Simulation summary

| formula | symmetry | theory | total magnetic moment per atom [μB per atom] |
|---|---|---|---|
| silver germanide (Ag<sub>5</sub>Ge) | R32 | r²SCAN | 0.0 |
| tantalum vanadium hydride (TaV<sub>3</sub>H<sub>4</sub>) | C2/m | GGA-PBEsol | 0.0 |
| Ba2LuNbO6 | Fm-3m | r²SCAN | 0.0 |
| bismuth selenoiodide (BiSeI) | Pnma | r2SCAN+rVV10 | 0.0 |
| Li<sub>6</sub>AlCrO<sub>4</sub>F<sub>4</sub> | P2/m | r2SCAN+U | 0.0 |
| BaTl2In2 | I4/mmm | r²SCAN | 0.0 |
| CsHgBi intermetallic | P4/nmm | r2SCAN+rVV10 | 0.0 |
| Rb2Th2O5 | C2/m | GGA-PBE | 0.0 |
| IrSeBr | F-43m | r2SCAN+rVV10 | 0.0 |
| Na<sub>3</sub>HSe | Pm-3m | r²SCAN | 0.0 |
| Ca2RhH6 | P-3m1 | r²SCAN | 0.0 |
| delta-molybdenum mononitride | P6<sub>3</sub>mc | r²SCAN | 0.0 |
| BiI<sub>2</sub>Br | Imm2 | r²SCAN | 0.0 |
| cadmium scandium selenide (CdSc<sub>2</sub>Se<sub>4</sub>) | Fd-3m | r²SCAN | 0.0 |
| K<sub>2</sub>Na<sub>6</sub>Ni<sub>3</sub>Ga<sub>4</sub> intermetallic | C2/m | r2SCAN+rVV10 | 0.0 |
| NiCrO4 | Cmcm | r2SCAN+rVV10 | 0.0 |